compound & space group & theory & result & expt. \\
\hline
LiMnCrF$_6$ & No. 146 & DFT-PBE & max. atomic moment 4.15 μ_B; saturation magnetic polarisation J$_s$ 0.00 T; magnetic energy difference ΔE = E$_{other}$ − E$_{FM}$ (lowest-energy other order) -5 meV per magnetic atom & LiMnCrF6 (phase not stated): saturation moment per atom = 0.456 μB (4.2 K) \\
U$_3$Pt$_3$Sn$_4$ & No. 220 & DFT-PBE & mean atomic volume 23.1 Å³ per atom & - \\
RbBaInTe3 & Cmcm & DFT-PBE & mean atomic volume 45.2 Å³ per atom & - \\
MnAlBr5 & C2/c & r2SCAN+U+rVV10 & maximum spin polarization of the current over all directions 0.0 %; maximal altermagnetic spin-splitting energy 0.00 eV; average AM spin splitting 0.000 eV; altermagnetic (AM) stabilisation energy ΔE = min(E$_{non}$-AM) − min(E$_{AM}$) -0.4 meV per magnetic atom & - \\
CaSO$_4$ & No. 102 & DFT-HSE06 & calculated smallest direct band-gap energy E$_g$,dir 6.60 eV & - \\
ThOF$_2$ & No. 62 & r2SCANh & mean atomic volume 13.9 Å³ per atom & - \\
ordered Ta$_3$In$_{0.5}$Ga$_{0.5}$ & No. 200 & DFT-r2SCAN & formation enthalpy -0.01 eV/atom & - \\
CaBiO$_2$Br & No. 11 & r2SCAN with spin-orbit coupling & electronic band gap E$_g$ at the r²SCAN+SOC level 3.58 eV & - \\